Q: What does DFT (r2SCAN) give for orthorhombic Mg$_2$Ga$_6$Al (Amm2, no. 38)?
A: The N_4s(E$_F$) of Ga in states/(eV·Ga atom) is 0.094, the N_4p(E$_F$) of Ga in states/(eV·Ga atom) is 0.28 and the N_3p(E$_F$) of Al in states/(eV·Al atom) is 0.25.

Q: What does DFT (r2SCAN) give for tetragonal TiVRu$_2$ (P4/mmm, no. 123)?
A: The N_3d(E$_F$) of Ti in states/(eV·Ti atom) is 0.52, the N_3d(E$_F$) of V in states/(eV·V atom) is 1.64 and the N_4d(E$_F$) of Ru in states/(eV·Ru atom) is 0.42.